{"formula": "InGaZnO4 in the amorphous state", "case": "O atom (bonded to 1 Ga and 3 Zn; 3.16 Å from the defect) at interstitial H (charge -1; as a hydroxyl; nearest metals Zn at 2.5 Å, Zn at 2.6 Å, In at 2.6 Å, In at 2.8 Å and Ga at 2.9 Å)", "xc": "DFT (r2SCAN)", "remark": "such values missed their lab check; a learned potential made the glass; metals trap two of the electrons, and in HSE06 such forms are almost never as stable as charge +1; includes a lasting rearrangement of the glass", "¹⁷O QCC (C_Q) [MHz]": -2.27, "quadrupolar asymmetry parameter η_Q": 0.84}